DFT results

rock-salt TiN (Fm-3m), shear strain of +2.4% between the [001] and [110] directions; DFT (LDA); density of states within about 0.2 eV of the Fermi level 0.414 states/eV per atom; mean Fermi velocity 7.088 10⁵ m/s
LuAuSi (P6_3mc), lattice fixed to that of LaAuSi; AM05 (remark: doubtful); density of states within about 0.2 eV of the Fermi level 0.438 states/eV per atom